| compound | space group | system | theory | remark | result |
|---|---|---|---|---|---|
| LaTaO4 | Cmc21 | - | AM05 | - | calculated widest DOS gap near the Fermi level EF 3.431 eV; calculated E_gap (HOMO-LUMO) 3.431 eV |
| GeBi₂Se₄ | R3̄m | point defect Mg_{Bi}, 1-in-8 replacement | LAK | - | calculated widest DOS gap near the Fermi level EF 1.105 eV; calculated E_gap (HOMO-LUMO) 0.000 eV |
| Sc3Pd12Sb | P4/mmm | neutral Pd vacancy (site 5 of 5), 32-atom cell | GAM | - | near-Fermi-level density of states (DOS, window half-width ≈ 0.4 eV) 0.419 states/eV per atom |
| HfMo₂Ga₂ | - | slab cut parallel to the (100) plane, thickness ≈ 10 Å, indices referred to the ordered cell, Sn substituted for the outermost Ga | DFT (PBEsol) | - | E_vac − EF 4.48 eV |
| (110) Rb₂KCoH₆ surface | Fm3̄m | 11.7 Å thick layer | hybrid DFT (HSE06) | - | distance between the top and bottom atomic planes of the slab 10.78 Å; minimum nearest-neighbour distance 1.530 Å |
| Pt₂Ni₃Pd₃Ge₄Si₄ | I4mm | - | DFT (r2SCAN) | - | near-Fermi-level density of states (DOS, window half-width ≈ 0.4 eV) 0.283 states/eV per atom; E_mix (ref. PtNi₃Ge₂Si₂ and PtPd₃Ge₂Si₂, both Pmm2) 19.08 meV atom⁻¹ |
| Sc₂Ru₃Al | Cmmm | - | r2SCAN+SOC | - | mean atomic volume 15.3 A^3/atom |
| Sr₆ZnIn | C2/m | point defect Hf_{Sr} (12-fold site), 1-in-24 replacement | hybrid DFT (HSE06) | - | energy of substitution 3.22 eV |
| Mg₅In | C2/m | - | DFT (r2SCAN) | - | a 13.25 Å; b lattice parameter 4.490 Å; lattice constant c 4.517 Å |
| Ba₂ZnO₃ | C2/c | point defect As_{O} (site 1 of 4), 1-in-12 replacement | r2SCAN+rVV10 | - | energy of substitution 5.11 eV |
| Ti₆CO₂ | Pnnm | neutral point defect Cᵢ, relative to the pure elements, supercell of 36 atoms | SOGGA | doubtful: it includes the strain energy of another functional's geometry | defect formation energy -1.51 eV |
| (100) CaInO₂Cl surface | C2/m | 16.2 Å thick layer | MACE-MPA-0+D3(BJ) (machine-learned potential) | - | surface formation energy 0.85 J/m² |
| Ga4Al3P7 | R3 | As substituting for P (site 3 of 3), 1 in 21 | DFT (PBEsol) | - | energy of substitution 0.22 eV |
| A15 Cr₃Ge | - | point defect W_{Cr}, 1-in-24 replacement | hybrid DFT (HSE06) | - | near-Fermi-level density of states (DOS, window half-width ≈ 0.4 eV) 0.509 states/eV per atom |
| (112̄0) TaNiCu surface | P6̄m2 | 10.3 Å thick layer | DFT-LDA | - | near-Fermi-level density of states (DOS, window half-width ≈ 0.2 eV) 0.923 states/eV per atom |
| Hf₄NiAl | I422 | neutral point defect Hf_{Ni}, 24 atoms per supercell | LAK | - | near-Fermi-level density of states (DOS, window half-width ≈ 0.4 eV) 0.891 states/eV per atom |
| WPd₇ | I4/mmm | point defect Cu_{Pd} (next to 8 Pd and 4 W), 14.3% Cu-doped | DFT (r2SCAN) | - | near-Fermi-level density of states (DOS, window half-width ≈ 0.4 eV) 0.876 states/eV per atom |
| (110) ScMoO₄F surface | C2/m | 10.5 Å thick layer | DFT (r2SCAN) | - | electron affinity χ 4.97 eV |
| (110) Pt₂Au surface | I4/mmm | 4.0 Å thick layer | DFT (PBEsol) | - | surface formation energy 1.95 J/m² |
| RuSnSe | - | (010) film, about 9 Å thick (on the ordered crystal's own axes), with S for the outermost Se | DFT (r2SCAN) | - | E_vac − EF 4.52 eV |
| WMoRh2 | Pmm2 | neutral Mo vacancy, 32-atom cell | hybrid DFT (HSE06) | - | near-Fermi-level density of states (DOS, window half-width ≈ 0.4 eV) 0.645 states/eV per atom |
| ScAgGe | P6̄m2 | - | hybrid DFT (HSE06) | - | near-Fermi-level density of states (DOS, window half-width ≈ 0.2 eV) 0.154 states/eV per atom |
| W₃Mo₃RuIr | R3 | - | r2SCAN-L | - | near-Fermi-level density of states (DOS, window half-width ≈ 0.4 eV) 1.024 states/eV per atom |
| Y₃Pt₈Cu | P1 | neutral point defect V_{Pt} (site 4 of 4), relative to the pure elements, supercell of 36 atoms | DFT (r2SCAN) | - | defect formation energy 2.02 eV |
| face-centered cubic palladium | - | - | vdW-DF-C09 | - | near-Fermi-level density of states (DOS, window half-width ≈ 0.2 eV) 2.283 states/eV per atom; Fermi-surface average of vF 2.807 10⁵ m/s |
| chromium disilicide (CrSi₂) | Fddd | neutral point defect Cr_{Si}, 36 atoms per supercell | r2SCAN+SOC | doubtful | net spin magnetisation per cell 2.001 μB; maximum site-projected spin moment 2.574 μB; largest orbital moment magnitude on any atom 0.011 μB |
| L21 MnFe₂Al | - | point defect Pt_{Al}, 12.5% Pt-doped | DFT (PBEsol) | not the ground state | near-Fermi-level density of states (DOS, window half-width ≈ 0.4 eV) 1.092 states/eV per atom; spin polarization near the Fermi level 58.56 %; net spin magnetisation per cell 18.52 μB; maximum site-projected spin moment 2.198 μB |
| Sn5Ge7 | P3 | Al substituting for Sn (next to 1 Ge and 3 Sn), 1 in 15 | hybrid DFT (HSE06) | - | near-Fermi-level density of states (DOS, window half-width ≈ 0.4 eV) 0.115 states/eV per atom |
| InAl₄P₅ | I4̄m2 | neutral point defect Al_{In}, 50 atoms per supercell | DFT (r2SCAN) | - | average outward movement of the atoms coordinating the defect site -0.145 Å; largest displacement magnitude among host-lattice atoms 0.145 Å |
| (001) Hf₂NiC surface | Cmcm | 10.1 Å thick layer | DFT (r2SCAN) | - | near-Fermi-level density of states (DOS, window half-width ≈ 0.2 eV) 0.523 states/eV per atom |
| ZrTiFe2H2 | C2/m | - | DFT (r2SCAN) | - | average nearest-neighbour interatomic distance 1.911 Å; a 8.708 Å; b lattice parameter 6.020 Å; lattice constant c 6.395 Å; β (conventional cell) 132.8 deg; mean bond length at the Ti site for 4-fold coordination 2.198 Å |
| (100) LaRhPtAl₂ surface | P4/nmm | 4.3 Å thick layer | DFT (r2SCAN) | - | near-Fermi-level density of states (DOS, window half-width ≈ 0.2 eV) 0.517 states/eV per atom |